First-principles data

r2SCAN+rVV10 with HSE06 band edges predicts that a ThGe(100) (Fm-3m) contact on PbTiO<sub>3</sub>(210) (P4mm) (remark: this method failed a lab check: a barrier's change between two metals on one substrate) has an electron barrier of 0.27 eV and a hole barrier of 2.59 eV.